Simulation summary

| Crystal | Space group | System | Functional | Atomic volume [Å³/atom] |
|---|---|---|---|---|
| ordered CdSe0.5Te0.5 | P3m1, #156 | at a pressure of 8 GPa | MACE-MPA-0 (machine-learned potential) | 28.7 |